Computed values

| compound | symmetry | case | functional | Debye temperature from elastic wave velocities [K] |
|---|---|---|---|---|
| monoclinic Bi2AgF8 | No. 12 | - | PBEsol | 265.8 |
| GdLa3O | P4/mmm | - | HSE06 | 216.8 |
| orthorhombic Zr3GeP | No. 63 | - | PBEsol | 327.2 |
| tetragonal GaInSe2 | No. 123 | - | PBEsol | 213.4 |
| tetragonal Al4GaAs5 | No. 119 | - | PET-OMAD-S (machine-learned potential) | 352.8 |
| monoclinic MoCoSe4 | No. 13 | - | PBEsol | 379.6 |
| orthorhombic niobium phosphide (NbP) | No. 62 | - | PBEsol | 536.7 |
| monoclinic Ag3NiPt2 | No. 12 | constrained to the Pt2NiCu3 lattice | r2SCAN | 370.7 |
| triclinic Ni2Cu4Pd | No. 2 | - | PBEsol | 387.7 |
| orthorhombic PtAg2Sr | No. 63 | - | PBEsol | 195.2 |
| BaScAgTe3 | Cmcm | - | PBEsol | 203.4 |
| orthorhombic AlGa3Ta4 | No. 25 | - | HSE06 | 325.8 |